When ScInSe2 (R-3m, no. 166) is calculated with PET-OMAD-S (machine-learned potential), the formation enthalpy is -1.19 eV/atom.